Computed values

Calculations on a neutral O interstitial in NbWV2S8 (space group P3m1) (36-atom cell, from the pure elements) with r²SCAN+D3(BJ) yield an E$_{f}$ of -0.05 eV.
Calculations on $\mathrm{V_{Se}}^{0}$ (next to 2 Bi, 2 Se and 3 Sr) in SrAuBiSe$_{3}$ (space group P2$_{1}$/m) (24-atom cell, from the pure elements) with MACE-MPA-0 (machine-learned potential) yield an E$_{f}$ of 1.65 eV.
Calculations on $\mathrm{Hf_{i}}^{0}$ in Hf$_{4}$Bi$_{2}$AsP (space group P-3m1) (32-atom cell, from the pure elements) with DFT-LDA (remark: doubtful: it includes the strain energy of another functional's geometry) yield an E$_{f}$ of 3.16 eV.
With DFT (PBEsol), we obtain for $\mathrm{V_{Zr}}^{0}$ in Hf$_{5}$ZrN$_{6}$ (space group R32) (48-atom cell, from the pure elements) an E$_{f}$ of 4.06 eV.
Calculations on $\mathrm{V_{Y}}^{0}$ in CaY$_{2}$Ag$_{6}$ (space group P6/mmm) (27-atom cell, from the pure elements) with MACE-MPA-0 (machine-learned potential) yield an E$_{f}$ of 2.40 eV.
Calculations on a neutral Ni vacancy (site 1 of 2) in WNi3 (space group I4/mmm) (36-atom cell, W-rich) with HSE06 hybrid DFT (remark: doubtful: it includes the strain energy of another functional's geometry) yield an E$_{f}$ of 1.80 eV.
Calculations on $\mathrm{V_{Pt}}^{0}$ (site 2 of 3) in PtSe (space group P4$_{2}$/m) (32-atom cell, Pt-rich) with r2SCAN meta-GGA yield an E$_{f}$ of 1.69 eV.
Calculations on $\mathrm{O_{i}}^{0}$ in HfZr$_{3}$Sb$_{2}$As$_{2}$ (space group P3m1) (32-atom cell, from the pure elements) with rMS-RPBEl (remark: doubtful: it includes the strain energy of another functional's geometry) yield an E$_{f}$ of -1.55 eV.
With r²SCAN+rVV10, we obtain for a neutral I-on-Pt antisite in a sheet of AcPtI (24-atom cell, from the pure elements) an E$_{f}$ of 0.81 eV.
With r2SCAN meta-GGA, we obtain for $\mathrm{v_{O}}^{0}$ (site 3 of 5) in Ni$_{2}$VPO$_{7}$ (space group Cm) (33-atom cell, from the pure elements) an E$_{f}$ of 4.73 eV.
With r²SCAN+SOC, we obtain for $\mathrm{Zn_{As}}^{0}$ (7-fold site) in SrCaZn$_{2}$As$_{3}$ (space group P-1) (28-atom cell, from the pure elements) (remark: doubtful: it includes the strain energy of another functional's geometry) an E$_{f}$ of 2.68 eV.
With r2SCAN meta-GGA, we obtain for $\mathrm{V_{Zn}}^{0}$ (6-fold site) in MgZn$_{3}$Sn$_{2}$O$_{8}$ (space group C2/m) (28-atom cell, from the pure elements) an E$_{f}$ of 6.20 eV.